DFT results

Q: What does optB88-vdW give for VPdAu6 (C2/m)?
A: The D(E) averaged from about 0.2 eV below to about 0.2 eV above E_F is 0.705 states/eV per atom, the spin polarization near E_F is 42.41 % and the max. atomic spin moment m_s is 2.410 μ_B.

Q: What does hybrid DFT (HSE06) give for Ca₄Ti₃O₁₀ (I4/mmm, tetragonal) (pressurized to 10 GPa)?
A: The calculated E_g^dir is 3.912 eV.

Task: estimate the DFT (r2SCAN) result for ordered Mg₀.₂Zn₀.₈Se₀.₈Te₀.₂ (Imm2, orthorhombic) (ε_biax = -3.6% in the (001) plane).
Answer: longest Zn bond length in the first coordination shell 2.585 Å and ε_⊥ (normal to the (001) plane) 4.121 %

Task: estimate the PET-OMat-S (machine-learned potential) result for Zr₂CoIn₈ (P4/mmm, tetragonal).
Answer: C44 31.00 GPa, Hill-averaged Poisson ratio 0.324, polycrystalline longitudinal elastic wave velocity v_l 3.835 km s⁻¹, polycrystalline transverse sound velocity 1.958 km s⁻¹ and elastic Debye temperature θ_D 233.2 K

Task: estimate the DFT (r2SCAN) result for Ta₁₁Cr (Cmmm, orthorhombic) (ε_biax = -0.8% in the (100) plane).
Answer: D(E) averaged from about 0.4 eV below to about 0.4 eV above E_F 1.192 states/eV per atom, ΔE vs. the undeformed cell 1.698 meV atom⁻¹ and average in-plane stress (tensile positive) -2.101 GPa

Q: What does hybrid DFT (HSE06) give for Y₂BiN₂ (I4/mmm, tetragonal)?
A: The lowest ω_opt(Γ) (< 0 if imaginary) is 31.27 cm⁻¹.

Task: estimate the DFT (r2SCAN) result for Hf₃Zr₂In₃ (Immm, orthorhombic).
Answer: E_f -0.26 eV/atom

Q: What does DFT (r2SCAN) give for 2H-YCuO₂ (P6₃/mmc, hexagonal)?
A: The onset of the high-absorption region (α ≥ 10/μm) is 3.140 eV, the reflectivity R(λ = 589 nm) is 15.77 %, the refractive index at a wavelength of 589 nm is 2.317, the 589 nm extinction coefficient is 0.000 and the refractive index at a wavelength of 193 nm is 2.073.

Task: estimate the DFT (PBEsol) result for ordered Ag₂Si₀.₅Ge₀.₅S₃ (Cm, monoclinic).
Answer: electron effective mass m* 0.16 m₀

Q: What does PET-OMat-S (machine-learned potential) give for BaCaFeN2 (C2/m)?
A: The lowest ω_opt(Γ) (< 0 if imaginary) is 82.52 cm⁻¹.

Task: estimate the DFT (PBEsol) result for AuSi4P2 (C2/m).
Answer: E_f 0.01 eV/atom

Task: estimate the PBEsol0 result for K₂Cd₂STeSe (Cm, monoclinic).
Answer: calculated energy band gap 2.81 eV

Q: What does TPSS give for Ta₃Ni₄ (I4/mmm, tetragonal) (remark: doubtful: it includes the strain energy of another functional's geometry)?
A: The E_f is -0.27 eV/atom.

Q: What does hybrid DFT (HSE06) give for Mn₄FePtNi₄ (P4mm, tetragonal)?
A: The calculated energy band gap is 0.00 eV.

Task: estimate the DFT (r2SCAN) result for Ca₂Au₄GaGe₃ (P4̄m2, tetragonal) (pressurized to 4 GPa).
Answer: a-axis length 4.245 Å, length of lattice vector c 10.83 Å, theoretical density 9.832 g/cc, nearest-neighbor distance averaged over all atoms 2.660 Å, d_min(Au–first shell) 2.454 Å and longest Au bond length in the first coordination shell 2.590 Å

Task: estimate the r2SCAN+D3(BJ) result for C₅H₃I₂N (Fmm2, orthorhombic) (pressurized to 3 GPa).
Answer: calculated E_g^dir 3.360 eV